{"compound": "cubic Sc-Mg-Pd compound ScMg3Pd2", "space_group": "Fd-3m, No. 227", "method": "DFT (r2SCAN)", "density of states at the Fermi level [per eV per atom]": 0.66}
{"compound": "Zr2W4Al3C3", "space_group": "C2/c", "method": "DFT (r2SCAN)", "density of states at the Fermi level [per eV per atom]": 0.45}
{"compound": "trigonal La-Y-Bi compound LaY2Bi3", "space_group": "P-3m1, No. 164", "method": "r2SCAN+rVV10", "density of states at the Fermi level [per eV per atom]": 0.11}
{"compound": "tetragonal Al2MnNiPt2Ti2", "space_group": "P-4m2, No. 115", "method": "DFT (r2SCAN)", "density of states at the Fermi level [per eV per atom]": 0.41}
{"compound": "Sc3Pd2Ga7", "space_group": "Cmmm", "method": "DFT (r2SCAN)", "density of states at the Fermi level [per eV per atom]": 0.41}
{"compound": "Sc2MnIr5B2", "space_group": "P4/mbm", "method": "DFT (r2SCAN)", "density of states at the Fermi level [per eV per atom]": 0.28}
{"compound": "orthorhombic La-Mg-Ni compound LaMg2Ni", "space_group": "Cmcm, No. 63", "method": "DFT (r2SCAN)", "density of states at the Fermi level [per eV per atom]": 0.61}
{"compound": "monoclinic ordered ZrGe0.75Si0.25", "space_group": "Pm, No. 6", "method": "DFT (r2SCAN)", "density of states at the Fermi level [per eV per atom]": 0.18}